First-principles data

compound  space group  system  theory  result
MgMn2F6  No. 148  -  LDA+U  max. atomic spin moment ms 4.555 Bohr magnetons
tungsten diboride (WB2)  No. 166  (11-20) face, 6.0 Å thin film  DFT-r2SCAN  work function 4.84 eV
VRu2Si  No. 123  -  r2SCAN+rVV10  max. atomic spin moment ms 1.068 Bohr magnetons
Sc3Rh4Zn  R-3m  (10-10) surface, 3.8 Å film  DFT-r2SCAN  computed energy gap 0.00 eV